PET-OMAD-S (machine-learned potential) gives Cs2Ge2Cl3Br3 in Cm a lowest Γ-point phonon frequency excluding acoustic modes (imaginary reported as negative) of 27.74 cm⁻¹.

DFT-PBE predicts that wurtzite aluminium nitride has a lowest Γ-point phonon frequency excluding acoustic modes (imaginary reported as negative) of 237.2 cm⁻¹, a one-third of the trace of the high-frequency dielectric tensor of 4.542, an orientationally averaged refractive index in the long-wavelength limit of 2.131 and a birefringence (ne − no) of 0.051. Measurements on AlN (P63mc) find an electronic permittivity of 4.6 and a refractive index of 2.15 (infrared).

DFT-PBE gives Bi1 Hg2 in Fd-3m a lowest Γ-point phonon frequency excluding acoustic modes (imaginary reported as negative) of -34.80 cm⁻¹.

GFN1-xTB (tight binding) gives rocksalt titanium(III) nitride (-3% axial strain in the [001] direction) a lowest Γ-point phonon frequency excluding acoustic modes (imaginary reported as negative) of 255.8 cm⁻¹.

SevenNet-0 (machine-learned potential) predicts that Hf1 Mo1 N3 Ti1 in Imm2 has a lowest Γ-point phonon frequency excluding acoustic modes (imaginary reported as negative) of -99.83 cm⁻¹.

Stillinger-Weber (force field) predicts that ordered ZnSe0.5Te0.5 in P3m1 ((11-20) plane strained biaxially by -1.5%, remaining dimensions unchanged) has a lowest Γ-point phonon frequency excluding acoustic modes (imaginary reported as negative) of 76.26 cm⁻¹.

DFT-PBEsol gives ordered InP0.5As0.5 in P-4m2 (+1.5% biaxial strain parallel to (001)) a lowest Γ-point phonon frequency excluding acoustic modes (imaginary reported as negative) of 57.66 cm⁻¹.

DFT-PBEsol gives NaMgPO3 in Cmcm a lowest Γ-point phonon frequency excluding acoustic modes (imaginary reported as negative) of -810.1 cm⁻¹.

DFT-PBEsol predicts that Na1 Sb1 Te2 in R-3m has a lowest Γ-point phonon frequency excluding acoustic modes (imaginary reported as negative) of 83.23 cm⁻¹.

DFT-PBEsol predicts that ordered InP0.25As0.75 in R3m has a lowest Γ-point phonon frequency excluding acoustic modes (imaginary reported as negative) of 35.06 cm⁻¹.

DFT (LDA) gives ordered Hf0.5Zr0.5Se2 in P-3m1 (+2% biaxial strain parallel to (0001)) a lowest Γ-point phonon frequency excluding acoustic modes (imaginary reported as negative) of 26.65 cm⁻¹.

SevenNet-l3i5 (machine-learned potential) gives Ir2 Ni3 Ru1 Si3 in Amm2 a lowest Γ-point phonon frequency excluding acoustic modes (imaginary reported as negative) of 85.57 cm⁻¹.

rigid-ion Morse (force field) gives TiSnO4 in Cmmm (on the lattice of GeSnO4) a lowest Γ-point phonon frequency excluding acoustic modes (imaginary reported as negative) of 169.7 cm⁻¹.

PET-OMAD-S (machine-learned potential) gives Hf1 Si8 Ta3 in Amm2 a lowest Γ-point phonon frequency excluding acoustic modes (imaginary reported as negative) of 79.37 cm⁻¹.

DFT-PBE gives Cu2 In1 O4 Sc1 in P-3m1 (at the lattice parameters of Cu2InAlO4) a lowest Γ-point phonon frequency excluding acoustic modes (imaginary reported as negative) of 32.11 cm⁻¹.

DFT (r2SCAN) gives Mo1 Nb3 in Fm-3m a lowest Γ-point phonon frequency excluding acoustic modes (imaginary reported as negative) of 189.8 cm⁻¹.

DFT-PBE gives lanthanum copper oxyselenide (LaCuOSe) in P4/nmm (+1% biaxial strain parallel to (001)) a lowest Γ-point phonon frequency excluding acoustic modes (imaginary reported as negative) of 37.42 cm⁻¹, a one-third of the trace of the high-frequency dielectric tensor of 8.137 and an orientationally averaged refractive index in the long-wavelength limit of 2.853.

DFT-PBE gives tantalum tetratelluride (TaTe4) in P4/mcc ((001) plane strained biaxially by -3.6%, remaining dimensions unchanged) a lowest Γ-point phonon frequency excluding acoustic modes (imaginary reported as negative) of -68.88 cm⁻¹.

PET-OMAD-S+D3(BJ) (machine-learned potential) predicts that chalcopyrite cadmium silicon diphosphide has a lowest Γ-point phonon frequency excluding acoustic modes (imaginary reported as negative) of 58.09 cm⁻¹.

DFT (r2SCAN) predicts that ilmenite cadmium metatitanate in R-3 has a lowest Γ-point phonon frequency excluding acoustic modes (imaginary reported as negative) of 114.6 cm⁻¹, a one-third of the trace of the high-frequency dielectric tensor of 5.177, an orientationally averaged refractive index in the long-wavelength limit of 2.275 and a birefringence (ne − no) of -0.164.

DFT-PBEsol gives α-zirconium a lowest Γ-point phonon frequency excluding acoustic modes (imaginary reported as negative) of 66.58 cm⁻¹.

GFN1-xTB (tight binding) predicts that zinc-blende SiGe in F-43m (+2.4% biaxial strain in the (110) plane, other dimensions held) has a lowest Γ-point phonon frequency excluding acoustic modes (imaginary reported as negative) of 294.6 cm⁻¹.

EAM (force field) predicts that Co1 Cu2 Ni1 in R-3m has a lowest Γ-point phonon frequency excluding acoustic modes (imaginary reported as negative) of 90.26 cm⁻¹.

DFT-PBE gives C3 Si2 Ti1 in I-4m2 (+2% biaxial strain parallel to (001)) a lowest Γ-point phonon frequency excluding acoustic modes (imaginary reported as negative) of 221.2 cm⁻¹.